An O atom (of a hydroxyl; neighbours Ga at 1.96 Å (which has 4 O), Zn at 2.16 Å (4 O), Ga at 2.17 Å (5 O); H at 0.984 Å; 0.98 Å from the defect) at interstitial H (charge -1; as a hydroxyl; nearest metals Zn at 2.3 Å, Ga at 2.3 Å, Ga at 2.5 Å, Ga at 2.6 Å and Zn at 2.9 Å) in amorphous InGaZnO4 was studied in r²SCAN ΔSCF (remark: a learned potential made the glass; it may ionize in a larger cell; metals trap two of the electrons, and in HSE06 such forms are almost never as stable as charge +1; without the cell's charged background, about 0.2 eV higher per unit of positive charge), where its O 1s chemical shift in binding energy, referenced to the average of all O sites in the defect-free film equals 1.03 eV.
Within PBEsol ΔSCF on r²SCAN geometries, a defect pair of Si on the Hf site and the H interstitial (Si_Hf–H_i) in monoclinic HfO2 (charge +1, atom: O with 1 H at 0.99 Å, 3 Hf at 2.18 to 2.31 Å and 1 O at 2.69 Å, 1.0 Å from the defect) (remark: such values missed their lab check) is found to have a ΔEB(O 1s) relative to the same site in the perfect lattice of 1.39 eV and an O 1s binding energy minus its site-averaged value in the defect-free lattice of 1.62 eV.